Calculations on interstitial Au (Au_{i}) in AlGa7As8 (#216) (chemically ordered alloy) with DFT-r2SCAN yield a shortest Au–Ga bond length, q = +1 of 2.44 Å and a shortest Au–As bond length, q = -1 of 2.39 Å.